Calculated properties

According to r²SCAN, Gd4IrCd (F-43m) has a states at the Fermi level per eV per atom of its element (Gd 5d) of 0.58, a states at the Fermi level per eV per atom of its element (Gd 4f) of 0.020, a states at the Fermi level per eV per atom of its element (Ir 5d) of 0.12 and a states at the Fermi level per eV per atom of its element (Cd 4d) of 0.010.
At the r²SCAN level, Au3 Cu5 Zn3 (Cm) shows a states at the Fermi level per eV per atom of its element (Cu 3d) of 0.084, a states at the Fermi level per eV per atom of its element (Au 5d) of 0.064 and a states at the Fermi level per eV per atom of its element (Zn 3d) of 0.007.
At the r²SCAN level, Ti3Pt4Al (Pmma) shows a states at the Fermi level per eV per atom of its element (Ti 3d) of 1.05, a states at the Fermi level per eV per atom of its element (Pt 5d) of 0.26 and a states at the Fermi level per eV per atom of its element (Al 3p) of 0.21.
According to r²SCAN, Ca2 La1 Zn4 (Immm) has a states at the Fermi level per eV per atom of its element (Ca 3d) of 0.66, a states at the Fermi level per eV per atom of its element (La 5d) of 1.44, a states at the Fermi level per eV per atom of its element (La 4f) of 0.14 and a states at the Fermi level per eV per atom of its element (Zn 3d) of 0.007.
According to r²SCAN, In2 La3 Sn1 (P-3m1) has a states at the Fermi level per eV per atom of its element (La 5d) of 0.50, a states at the Fermi level per eV per atom of its element (La 4f) of 0.081, a states at the Fermi level per eV per atom of its element (In 5s) of 0.048, a states at the Fermi level per eV per atom of its element (In 5p) of 0.23, a states at the Fermi level per eV per atom of its element (Sn 5s) of 0.031 and a states at the Fermi level per eV per atom of its element (Sn 5p) of 0.21.
At the r2SCAN+rVV10 level, Sr3Al2Sb4 (C2/m) shows a states at the Fermi level per eV per atom of its element (Sr 4d) of 0.032, a states at the Fermi level per eV per atom of its element (Al 3p) of 0.051, a states at the Fermi level per eV per atom of its element (Sb 5s) of 0.006 and a states at the Fermi level per eV per atom of its element (Sb 5p) of 0.050.
At the r²SCAN level, Ga1 Mg2 Rh1 Sr1 (P4/mmm) shows a states at the Fermi level per eV per atom of its element (Sr 4d) of 0.88, a states at the Fermi level per eV per atom of its element (Rh 4d) of 0.43, a states at the Fermi level per eV per atom of its element (Ga 4s) of 0.013 and a states at the Fermi level per eV per atom of its element (Ga 4p) of 0.49.
At the r²SCAN level, Cu6 Y2 Zn1 (P-3m1) shows a states at the Fermi level per eV per atom of its element (Y 4d) of 0.95, a states at the Fermi level per eV per atom of its element (Cu 3d) of 0.10 and a states at the Fermi level per eV per atom of its element (Zn 3d) of 0.010.
According to r²SCAN, Au1 Ga4 Ir1 Y2 (Amm2) has a states at the Fermi level per eV per atom of its element (Y 4d) of 0.56, a states at the Fermi level per eV per atom of its element (Ir 5d) of 0.41, a states at the Fermi level per eV per atom of its element (Au 5d) of 0.071, a states at the Fermi level per eV per atom of its element (Ga 4s) of 0.023 and a states at the Fermi level per eV per atom of its element (Ga 4p) of 0.24.
According to r²SCAN, C1 La2 P1 (P1) has a states at the Fermi level per eV per atom of its element (La 5d) of 0.48, a states at the Fermi level per eV per atom of its element (La 4f) of 0.071, a states at the Fermi level per eV per atom of its element (C 2p) of 0.18 and a states at the Fermi level per eV per atom of its element (P 3p) of 0.077.
According to r²SCAN, Au1 La1 Sr1 Zn1 (P4mm) has a states at the Fermi level per eV per atom of its element (Sr 4d) of 0.69, a states at the Fermi level per eV per atom of its element (La 5d) of 0.88, a states at the Fermi level per eV per atom of its element (La 4f) of 0.12, a states at the Fermi level per eV per atom of its element (Au 5d) of 0.060 and a states at the Fermi level per eV per atom of its element (Zn 3d) of 0.009.
At the r²SCAN level, In2 La5 (C2/c) shows a states at the Fermi level per eV per atom of its element (La 5d) of 1.03, a states at the Fermi level per eV per atom of its element (La 4f) of 0.11, a states at the Fermi level per eV per atom of its element (In 5s) of 0.028 and a states at the Fermi level per eV per atom of its element (In 5p) of 0.49.
According to r²SCAN, Ag1 Ba4 Ir3 (Pm) has a states at the Fermi level per eV per atom of its element (Ba 5d) of 0.13, a states at the Fermi level per eV per atom of its element (Ir 5d) of 0.23 and a states at the Fermi level per eV per atom of its element (Ag 4d) of 0.008.
According to r²SCAN, AgAuZn3 (Pnma) has a states at the Fermi level per eV per atom of its element (Ag 4d) of 0.036, a states at the Fermi level per eV per atom of its element (Au 5d) of 0.059 and a states at the Fermi level per eV per atom of its element (Zn 3d) of 0.005.
According to r2SCAN+rVV10, Al2 La1 Sb4 Sr2 (C2/m) has a states at the Fermi level per eV per atom of its element (Sr 4d) of 0.39, a states at the Fermi level per eV per atom of its element (La 5d) of 1.08, a states at the Fermi level per eV per atom of its element (La 4f) of 0.075, a states at the Fermi level per eV per atom of its element (Al 3p) of 0.21, a states at the Fermi level per eV per atom of its element (Sb 5s) of 0.015 and a states at the Fermi level per eV per atom of its element (Sb 5p) of 0.10.
According to r²SCAN, P1 Pt1 Tb1 (P-6m2) has a states at the Fermi level per eV per atom of its element (Tb 5d) of 0.57, a states at the Fermi level per eV per atom of its element (Pt 5d) of 0.18 and a states at the Fermi level per eV per atom of its element (P 3p) of 0.19.
At the r²SCAN level, UPt2Si2 (C2/m) shows a states at the Fermi level per eV per atom of its element (U 6d) of 0.38, a states at the Fermi level per eV per atom of its element (U 5f) of 1.05, a states at the Fermi level per eV per atom of its element (Pt 5d) of 0.23 and a states at the Fermi level per eV per atom of its element (Si 3p) of 0.20.
According to r²SCAN, Pt6 U1 Y1 (P4/mmm) has a states at the Fermi level per eV per atom of its element (Y 4d) of 0.11, a states at the Fermi level per eV per atom of its element (U 6d) of 0.14, a states at the Fermi level per eV per atom of its element (U 5f) of 2.21 and a states at the Fermi level per eV per atom of its element (Pt 5d) of 0.35.
According to r²SCAN, Er-123 (Ba2ErCu3O7) has a states at the Fermi level per eV per atom of its element (Ba 5d) of 0.015, a states at the Fermi level per eV per atom of its element (Er 5d) of 0.009, a states at the Fermi level per eV per atom of its element (Cu 3d) of 0.32 and a states at the Fermi level per eV per atom of its element (O 2p) of 0.19.
According to r²SCAN, Al1 Hf1 Mo1 Ti1 (F-43m) has a states at the Fermi level per eV per atom of its element (Hf 5d) of 0.75, a states at the Fermi level per eV per atom of its element (Ti 3d) of 1.09, a states at the Fermi level per eV per atom of its element (Mo 4d) of 0.34 and a states at the Fermi level per eV per atom of its element (Al 3p) of 0.17.
According to r²SCAN, Al3 Au1 Rh2 (P4/mmm) has a states at the Fermi level per eV per atom of its element (Rh 4d) of 0.37, a states at the Fermi level per eV per atom of its element (Au 5d) of 0.071 and a states at the Fermi level per eV per atom of its element (Al 3p) of 0.17.
According to r2SCAN+rVV10, In3 Sc1 Te6 Y2 (C2/m) has a states at the Fermi level per eV per atom of its element (Y 4d) of 0.12, a states at the Fermi level per eV per atom of its element (Sc 3d) of 0.20, a states at the Fermi level per eV per atom of its element (In 5s) of 0.004, a states at the Fermi level per eV per atom of its element (In 5p) of 0.004, a states at the Fermi level per eV per atom of its element (Te 5s) of 0.001 and a states at the Fermi level per eV per atom of its element (Te 5p) of 0.008.
According to r²SCAN, Ag5 Cu1 S3 (C2/m) has a states at the Fermi level per eV per atom of its element (Ag 4d) of 0.003, a states at the Fermi level per eV per atom of its element (Cu 3d) of 0.019 and a states at the Fermi level per eV per atom of its element (S 3p) of 0.014.
According to r²SCAN, Au1 Ba1 Sn2 (Cmcm) has a states at the Fermi level per eV per atom of its element (Ba 5d) of 0.35, a states at the Fermi level per eV per atom of its element (Au 5d) of 0.057, a states at the Fermi level per eV per atom of its element (Sn 5s) of 0.023 and a states at the Fermi level per eV per atom of its element (Sn 5p) of 0.32.